clean TiN(100) slab, surface Ti atom (bonded to 5 N, and to N of the adsorbate; 0.4 Å above the adsorbate-free surface's top heavy atom) beside intact adsorbed NH, coverage 0.86 × 10¹⁴ cm⁻²
functional: r2SCAN on r2SCAN+rVV10 geometries
remark: a bond of the surface opens
Bader charge of Ti (ground state): 1.94 e
Bader charge of Ti (with the core hole, counting its charge): 1.64 e